First-principles data

| compound | space group | case | theory | result |
|---|---|---|---|---|
| In2HfO5 | Cmcm | (001) surface, 5.4 Å film | HSE06 | computed E_g 2.88 eV |
| CaNiSb2 | P4/nmm | (100) surface, 6.5 Å film | r²SCAN | mean nearest-neighbour distance 2.775 angstrom; film thickness (nucleus to nucleus) 4.777 angstrom; closest atom–atom distance 2.452 angstrom |